Computed values

[transition-state theory on r2SCAN+rVV10 (no better than guessing on published processes)] Si(100)-(2×1), with one H on each dimer atom versus amorphous SiO2 with 4.1 OH per nm², initial uptake of PCl3 with no inhibitor, precursor at 10 Pa (remark: this method missed its lab check on sticking probabilities; first steps on ideal surfaces, not a film's selectivity; one patch of a glass that a learned potential made; the limits are for a further step that takes 1 s or no time; the slab has a lower form; this approach missed its lab check on selectivity): lower bound on log10 of the ratio of the uptake rate on H-terminated Si to that on SiO2 at 400 °C = -3.3, lower bound on log10 of the ratio of the uptake rate on H-terminated Si to that on SiO2 at 500 °C = -3.0, lower bound on log10 of the ratio of the uptake rate on H-terminated Si to that on SiO2 at 600 °C = -3.6, upper bound of log₁₀ of the uptake rate on hydrogen-terminated silicon relative to SiO2 at 400 °C = -0.7, upper bound of log₁₀ of the uptake rate on hydrogen-terminated silicon relative to SiO2 at 500 °C = -0.6, upper bound of log₁₀ of the uptake rate on hydrogen-terminated silicon relative to SiO2 at 600 °C = -0.5